Simulation summary

Q: What does RPBE//rev-vdW-DF2 give for BH-covered Mo(110) (slab cell with a surface area of 1.12 nm²)?
A: The average formation energy per adsorbate with respect to BH3 and H2 gases, 0.9 adsorbates/nm² is -1.35 eV, the average formation energy per adsorbate with respect to BH3 and H2 gases, 5.3 adsorbates/nm² is -1.70 eV, the average formation energy per adsorbate with respect to BH3 and H2 gases, 8.0 adsorbates/nm² is -1.65 eV, the average formation energy per adsorbate with respect to BH3 and H2 gases, 10.7 adsorbates/nm² is -1.62 eV, the average formation energy per adsorbate with respect to BH3 and H2 gases, 14.3 adsorbates/nm² is -1.56 eV and the average formation energy per adsorbate with respect to BH3 and H2 gases, 16.9 adsorbates/nm² is -1.40 eV.